Formula  Case  Functional  Remark  C vibrational frequency (frozen host, lowest of three modes) [cm⁻¹]  C vibrational frequency (host atoms fixed, middle of three modes) [cm⁻¹]  C vib. freq. (highest of 3, fixed host) [cm⁻¹]
excess carbon atom in a-Ru72B28  in one cell, at the most stable site, with nearby atoms Ru 1.96, Ru 2.02, Ru 2.03, Ru 2.06, Ru 2.26, Ru 2.37 Å away  DFT-r2SCAN  a most stable site has a host atom moved to another place, and a lower one may have been missed; a learned potential made the glass  290  557  695